Calculated properties

Crystal, Case, Theory, Remark, Result
the reaction cyclo[CH2CH2CH2CHCHCH]* → chd* + H* on Ru(0001), "chd: 1,3-cyclohexadiene", harmonic transition-state theory on r²SCAN+rVV10//rev-vdW-DF2, the same calculation in rev-vdW-DF2 missed its lab check on barriers, "log₁₀ of the forward rate constant k_f (s⁻¹) at 200 °C 9.6; log₁₀ of the forward rate constant k_f (s⁻¹) at 300 °C 10.2; log₁₀ of the forward rate constant k_f (s⁻¹) at 400 °C 10.7; common logarithm of the rate constant of the back reaction in s⁻¹ per site, at 300 °C and unit coverages 6.1"
MoOF₂* → MoOF* + F* on Mo(111), -, harmonic transition-state theory on RPBE//rev-vdW-DF2, -, "log₁₀ of the forward rate constant k_f (s⁻¹) at 200 °C 11.7; log₁₀ of the forward rate constant k_f (s⁻¹) at 300 °C 12.0; log₁₀ of the forward rate constant k_f (s⁻¹) at 400 °C 12.1; common logarithm of the rate constant of the back reaction in s⁻¹ per site, at 300 °C and unit coverages 11.0"
decomposition of adsorbed CH₂CCH to adsorbed CH₂C and adsorbed CH on the Ir(111) surface, -, harmonic transition-state theory on r²SCAN+rVV10//rev-vdW-DF2, the same calculation in rev-vdW-DF2 missed its lab check on barriers, "log₁₀ of the forward rate constant k_f (s⁻¹) at 200 °C 5.4; log₁₀ of the forward rate constant k_f (s⁻¹) at 300 °C 6.8; log₁₀ of the forward rate constant k_f (s⁻¹) at 400 °C 7.7; common logarithm of the rate constant of the back reaction in s⁻¹ per site, at 300 °C and unit coverages -0.4"
reaction Ti(Cp)* + H* → Ti* + CpH* on Si-terminated C49-TiSi2(021) (axes a < c < b), -, harmonic transition-state theory on optB88-vdW//rev-vdW-DF2, "the same calculation in rev-vdW-DF2 missed its lab check on barriers; only an estimate, as no saddle converged", "log10 of the forward rate constant in s⁻¹ at 200 °C, per site at unit coverages -15.3; log10 of the forward rate constant in s⁻¹ at 300 °C, per site at unit coverages -10.2; log10 of the forward rate constant in s⁻¹ at 400 °C, per site at unit coverages -6.7; common logarithm of the rate constant of the back reaction in s⁻¹ per site, at 300 °C and unit coverages 8.6"
CHC* dissociation into CH* and C* on the Al-terminated Al₃Ti(110) surface, -, harmonic transition-state theory on rev-vdW-DF2, this method missed its lab check on barriers; the saddle has no imaginary mode on a rigid slab, "log₁₀ of the forward rate constant k_f (s⁻¹) at 200 °C 3.9; log₁₀ of the forward rate constant k_f (s⁻¹) at 300 °C 5.5; log₁₀ of the forward rate constant k_f (s⁻¹) at 400 °C 6.6; common logarithm of the rate constant of the back reaction in s⁻¹ per site, at 300 °C and unit coverages 8.7"
CNH* → CN* + H* on Rh(111), -, harmonic transition-state theory on optB88-vdW//rev-vdW-DF2, the same calculation in rev-vdW-DF2 missed its lab check on barriers, "log₁₀ of the forward rate constant k_f (s⁻¹) at 200 °C 2.9; log₁₀ of the forward rate constant k_f (s⁻¹) at 300 °C 4.7; log₁₀ of the forward rate constant k_f (s⁻¹) at 400 °C 6.0; common logarithm of the rate constant of the back reaction in s⁻¹ per site, at 300 °C and unit coverages 6.5"
the reaction CH2CC* + O* → CHCC* + OH* on Ni(111), -, harmonic transition-state theory on optB88-vdW//rev-vdW-DF2, the same calculation in rev-vdW-DF2 missed its lab check on barriers, "log10 of the forward rate constant in s⁻¹ at 200 °C, per site at unit coverages 0.1; log10 of the forward rate constant in s⁻¹ at 300 °C, per site at unit coverages 2.4; log10 of the forward rate constant in s⁻¹ at 400 °C, per site at unit coverages 4.0; common logarithm of the rate constant of the back reaction in s⁻¹ per site, at 300 °C and unit coverages 5.6"